Simulation summary

Calculations on amorphous hafnium lanthanum zirconium niobium oxide (Hf₀.₃₂La₀.₃Zr₀.₂₈Nb₀.₁O₁.₉) with r2SCAN (remark: a learned potential made the glass) yield an εs of 22.7.
Calculations on amorphous Ge-Te-Se (27 at.% Te and 26 at.% Se, balance Ge) with r2SCAN (remark: a learned potential made the glass) yield an εs of 24.3.
With r2SCAN, we obtain for amorphous S-Ge-Se (19 at.% Ge and 18 at.% Se, balance S) (remark: a learned potential made the glass) an εs of 6.13.
Calculations on amorphous aluminum strontium zinc oxide (Al₀.₇₂Sr₀.₁₇Zn₀.₁₁O₁.₃₆) with r2SCAN (remark: a learned potential made the glass) yield an εs of 9.06.
With r2SCAN, we obtain for amorphous tantalum aluminum hafnium oxide (Ta₀.₄₅Al₀.₃₇Hf₀.₁₈O₂.₀₄) (remark: a learned potential made the glass) an εs of 14.6.
Calculations on amorphous Ge29Sn14Se57 with r2SCAN (remark: a learned potential made the glass) yield an εs of 21.0.
With r2SCAN, we obtain for a-Hf$_{12}$Al$_{9.1}$La$_{8.3}$Ti$_{6.9}$O$_{63.8}$ (remark: a learned potential made the glass) an εs of 19.2.
With r2SCAN, we obtain for amorphous Zr₂₄.₈Hf₁₂.₈O₃₇.₅N₂₅ (remark: a learned potential made the glass) an εs of 26.6.
Calculations on amorphous (Ti₀.₇₈Zr₀.₂₂)O₂ with r2SCAN (remark: a learned potential made the glass) yield an εs of 30.9.
Calculations on amorphous aluminum magnesium hafnium niobium oxide (Al₀.₅Mg₀.₂₃Hf₀.₂₂Nb₀.₀₅O₁.₅₄₅) with r2SCAN (remark: a learned potential made the glass) yield an εs of 11.9.
With r2SCAN, we obtain for amorphous indium tin zinc silicon oxide (In₀.₆₄Sn₀.₁₈Zn₀.₁₃Si₀.₀₅O₁.₅₅) (remark: a learned potential made the glass) an εs of 14.6.
Calculations on amorphous titanium zirconium tantalum tellurium oxide (Ti₀.₂₂Zr₀.₁₆Ta₀.₁₁Te₀.₅₁O₂.₀₅₅) with r2SCAN (remark: a learned potential made the glass) yield an εs of 21.5.